DFT results

| compound | symmetry | case | method | volume [Å³ per atom] |
|---|---|---|---|---|
| Zn<sub>2</sub>CdMgO<sub>4</sub> | P3m1, no. 156 | +2.25% uniaxial strain along [11-20] | PBEsol | 13 |
| Al<sub>2</sub>VTi | P4/mmm, no. 123 | - | PET-MAD-S 1.6 (machine-learned potential) | 15 |
| Mn3Ni6InGa2 | P-3m1 | -1.2% biaxial strain in the (0001) plane | MACE-MPA-0 (machine-learned potential) | 13 |
| Hg<sub>2</sub>SeTe | P-4m2, no. 115 | - | MACE-MPA-0 (machine-learned potential) | 34 |
| Sn<sub>4</sub>C<sub>3</sub>Ge | P3m1, no. 156 | - | rev-vdW-DF2 | 19 |
| Hg<sub>4</sub>MgSSe<sub>4</sub> | Imm2, no. 44 | - | PET-MAD-S 1.6+D3(BJ) (machine-learned potential) | 28 |
| AlB2As3 | Cmc21 | at 16 GPa | PBE | 15 |
| PbTiCa<sub>2</sub>O<sub>6</sub> | P4/mmm, no. 123 | - | r2SCAN | 13 |